Formula & System & Method & Remark & Result \\
\hline
nitrogen substituting for oxygen near the interface of amorphous Al₂O₃ on amorphous InGaZnO₄ & 1.8 Å into the amorphous InGaZnO4 from interface 2, at a site bonded to 2 In + 2 Zn, Fermi level at the VBM of amorphous InGaZnO4, against N2 molecules and O2 molecules & HISS & one site in one model; not checked against measurements & formation energy (charge +1) 3.04 eV; formation energy (charge 0) 4.98 eV; formation energy (charge -1) 7.26 eV \\
interstitial O near the interface of SiO2 on the polar faces of 4H-SiC & 0.6 Å into the amorphous SiO2 from interface 2, the C face, (000-1), of 4H-SiC against SiO2, bonded to 1 C + 2 Si at charge +2, bonded to 2 Si at charge -2, Fermi level at the VBM of 4H-SiC, against O2 molecules & hybrid DFT (HSE06) & one site in one model; its depth differs with its charge; not checked against measurements & formation energy (charge +2) -1.84 eV \\
NH₂NH/Ru(0001) precovered with hfac at a density of 1.3 nm⁻² & 1.59 nm² cell, hfac: hexafluoroacetylacetonate & rev-vdW-DF2 & this method missed its lab check on clean surfaces & formation energy (against NH3(g) and H2(g)) -0.40 eV \\
N_O defect near the Al₂O₃-on-Al₀.₂₅Ga₀.₇₅N(0001) interface & 2.8 Å into the amorphous Al2O3 from interface 1, the Ga face, (0001), of Al0.25Ga0.75N against Al2O3, at a site bonded to 4 Al, Fermi level at the VBM of Al0.25Ga0.75N, against N2 molecules and O2 molecules & HISS & one site in one model; not checked against measurements & formation energy (charge +3) 0.97 eV; formation energy (charge +2) 1.96 eV; formation energy (charge 0) 5.78 eV; formation energy (charge -1) 7.18 eV \\
an interstitial N2 molecule in amorphous In-Ga oxide (In:Ga = 2:1) & at a site beside a void where it rests at charge 0 as an N2 molecule, with N bonded to In at 2.45 Å, and N bonded to no metal, Fermi level at the conduction band minimum, against N2 gas & HSE06 (relaxed in HSE06) & a learned potential made the glass; not checked against measurements; without dispersion; one site in one model & formation energy (charge 0) 1.00 eV \\
O vacancy near the interface of amorphous HfO₂ on monolayer MoS₂ & 3.0 Å into the amorphous HfO2 from interface 2, at a site bonded to 4 Hf, Fermi level at the VBM of monolayer MoS2, against O2 molecules & HISS & one site in one model; a nearby site is lower; a lower state of another sort isn't counted; a lower structure may be missing; not checked against measurements & formation energy (charge +2) 0.86 eV \\
single germanium vacancy near the boundary between SiO₂ and (001) Si₀.₇₅Ge₀.₂₅ pseudomorphically strained to silicon & 4.7 Å into the Si0.75Ge0.25 from interface 2, at a site bonded to 1 Ge + 3 Si, Fermi level at the VBM of Si0.75Ge0.25, against Ge & HISS & one site in one model; not checked against measurements & formation energy (charge +2) 4.41 eV; formation energy (charge +1) 4.09 eV; formation energy (charge -2) 5.83 eV \\
CH3CCHCCH adsorbed on Al-terminated NiAl(100) & - & r²SCAN+rVV10//rev-vdW-DF2 & the same calculation in rev-vdW-DF2 missed its lab check & formation energy (against CH4(g) and H2(g)) 5.03 eV \\